Computed values

cubic SrTiO3 (Pm-3m) doped with F on 1.23% of the O sites (6.2×10²⁰ cm⁻³) (neutral dopants arranged periodically, fixed undoped r2SCAN cell, without spin-orbit interaction) was studied in TASK on r2SCAN geometries (remark: not checked against measurements; forms that distort the whole host were lower), where its EV(doped) − EV(undoped) with the host cores aligned equals -0.039 eV, its valence-band-edge spectral weight after doping equals 98 %, its fraction of the valence band edge state on fluorine equals 0.1 %, its doping-induced conduction band edge shift (aligned at the host cores) equals 0.048 eV, its unfolded spectral weight of the conduction band minimum equals 99 % and its F character of the CBM equals 0.0 %. Si3Ge (space group P-4m2) in which Pb replaces 6.25% of the Ge atoms (7.5×10²⁰ cm⁻³) (ordered alloy, periodic dopants in charge state q = 0, undoped lattice parameters from r2SCAN, w/o SOC) was studied in HSE06 on r2SCAN geometries (remark: not checked against measurements), where its EV(doped) − EV(undoped) with the host cores aligned equals 0.049 eV, its valence-band-edge spectral weight after doping equals 97 %, its fraction of the valence band edge state on lead equals 3.8 %, its doping-induced conduction band edge shift (aligned at the host cores) equals -0.051 eV, its unfolded spectral weight of the conduction band minimum equals 97 % and its Pb character of the CBM equals 5.4 %. F-43m GaSb containing 5.5×10²⁰ cm⁻³ of Be_Ga defects (3.12% of Ga sites) (ordered neutral dopants, r2SCAN+rVV10 lattice parameters of the pristine host, spin-orbit coupling neglected) was studied in TASK on r2SCAN geometries (remark: not checked against measurements), where its EV(doped) − EV(undoped) with the host cores aligned equals 0.049 eV, its valence-band-edge spectral weight after doping equals 99 %, its fraction of the valence band edge state on beryllium equals 0.4 %, its doping-induced conduction band edge shift (aligned at the host cores) equals 0.093 eV, its unfolded spectral weight of the conduction band minimum equals 98 % and its Be character of the CBM equals 0.4 %. F-substituted GaN (P63mc, N-site dopant fraction 2.78%, dopant concentration 1.2×10²¹ cm⁻³) (neutral dopant superlattice, lattice fixed at the undoped r2SCAN value, Cs site, without SOC) was studied in DFT (r2SCAN) (remark: not checked against measurements; another form is close in energy, and other methods may prefer it), where its EV(doped) − EV(undoped) with the host cores aligned equals -0.073 eV, its valence-band-edge spectral weight after doping equals 91 % and its fraction of the valence band edge state on fluorine equals 0.3 %. cubic ZnS (F-43m) doped with Br on 1.56% of the S sites (4.0×10²⁰ cm⁻³) (neutral dopants arranged periodically, fixed undoped r2SCAN cell, without spin-orbit interaction) was studied in LAK on r2SCAN geometries (remark: not checked against measurements), where its EV(doped) − EV(undoped) with the host cores aligned equals -0.020 eV, its valence-band-edge spectral weight after doping equals 97 %, its fraction of the valence band edge state on bromine equals 0.3 %, its doping-induced conduction band edge shift (aligned at the host cores) equals -0.036 eV, its unfolded spectral weight of the conduction band minimum equals 99 % and its Br character of the CBM equals 0.8 %. Within TASK on r2SCAN geometries, GaSb (F-43m) with Be on 1.56% of the Ga sites (2.7×10²⁰ cm⁻³) (periodic array of neutral dopants, at the undoped r2SCAN+rVV10 lattice, no spin-orbit coupling) (remark: not checked against measurements) is found to have an EV(doped) − EV(undoped) with the host cores aligned of 0.024 eV, a valence-band-edge spectral weight after doping of 99 %, a fraction of the valence band edge state on beryllium of 0.2 %, a doping-induced conduction band edge shift (aligned at the host cores) of 0.027 eV, an unfolded spectral weight of the conduction band minimum of 98 % and a Be character of the CBM of 0.2 %. cubic BN (F-43m) with Sn at 1.56% of the B positions and a dopant density of 1.3 × 10²¹ /cm³ (neutral dopants arranged periodically, fixed undoped r2SCAN cell, without spin-orbit interaction) was studied in DFT (r2SCAN) (remark: not checked against measurements), where its EV(doped) − EV(undoped) with the host cores aligned equals -0.019 eV, its valence-band-edge spectral weight after doping equals 96 %, its fraction of the valence band edge state on tin equals 1.0 %, its doping-induced conduction band edge shift (aligned at the host cores) equals -0.109 eV, its unfolded spectral weight of the conduction band minimum equals 98 % and its Sn character of the CBM equals 7.7 %. cubic SrTiO3 (Pm-3m) doped with Sn on 3.7% of the Ti sites (6.2×10²⁰ cm⁻³) (neutral dopants arranged periodically, fixed undoped r2SCAN cell, without spin-orbit interaction) was studied in TASK on r2SCAN geometries (remark: not checked against measurements; forms that distort the whole host were lower), where its EV(doped) − EV(undoped) with the host cores aligned equals -0.013 eV, its valence-band-edge spectral weight after doping equals 100 %, its fraction of the valence band edge state on tin equals 0.0 %, its doping-induced conduction band edge shift (aligned at the host cores) equals 0.027 eV, its unfolded spectral weight of the conduction band minimum equals 80 % and its Sn character of the CBM equals 0.0 %. cubic SrTiO3 (Pm-3m) with F on 4.17% of the O sites (2.1×10²¹ cm⁻³) (periodic array of neutral dopants, at the undoped r2SCAN lattice, no spin-orbit coupling) was studied in HSE06 on r2SCAN geometries (remark: not checked against measurements; forms that distort the whole host were lower), where its EV(doped) − EV(undoped) with the host cores aligned equals -0.085 eV, its valence-band-edge spectral weight after doping equals 84 %, its fraction of the valence band edge state on fluorine equals 0.1 %, its doping-induced conduction band edge shift (aligned at the host cores) equals 0.072 eV, its unfolded spectral weight of the conduction band minimum equals 95 % and its F character of the CBM equals 0.0 %. cerium-doped rutile GeO2 (P42/mnm), 4.17% Ge-site substitution, 1.5×10²¹ cm⁻³ (periodic array of neutral dopants, undoped r2SCAN lattice, site symmetry mmm, no SOC) was studied in HSE06 on r2SCAN geometries (remark: not checked against measurements; another form is close in energy, and other methods may prefer it), where its EV(doped) − EV(undoped) with the host cores aligned equals 0.015 eV, its valence-band-edge spectral weight after doping equals 95 %, its fraction of the valence band edge state on cerium equals 0.0 %, its doping-induced conduction band edge shift (aligned at the host cores) equals 0.275 eV, its unfolded spectral weight of the conduction band minimum equals 89 % and its Ce character of the CBM equals 0.2 %. F-43m AlSb containing 5.4×10²⁰ cm⁻³ of Ge_Sb defects (3.12% of Sb sites) (ordered neutral dopants, r2SCAN+rVV10 lattice parameters of the pristine host, spin-orbit coupling neglected) was studied in HSE06 on r2SCAN geometries (remark: not checked against measurements), where its EV(doped) − EV(undoped) with the host cores aligned equals 0.092 eV, its valence-band-edge spectral weight after doping equals 99 %, its fraction of the valence band edge state on germanium equals 3.3 %, its doping-induced conduction band edge shift (aligned at the host cores) equals 0.044 eV, its unfolded spectral weight of the conduction band minimum equals 100 % and its Ge character of the CBM equals 0.7 %. Within DFT (r2SCAN), InP (F-43m) with As on 3.12% of the P sites (6.1×10²⁰ cm⁻³) (periodic array of neutral dopants, at the undoped r2SCAN+rVV10 lattice, no spin-orbit coupling) (remark: not checked against measurements) is found to have an EV(doped) − EV(undoped) with the host cores aligned of 0.015 eV, a valence-band-edge spectral weight after doping of 100 %, a fraction of the valence band edge state on arsenic of 3.0 %, a doping-induced conduction band edge shift (aligned at the host cores) of 0.000 eV, an unfolded spectral weight of the conduction band minimum of 100 % and an As character of the CBM of 1.2 %.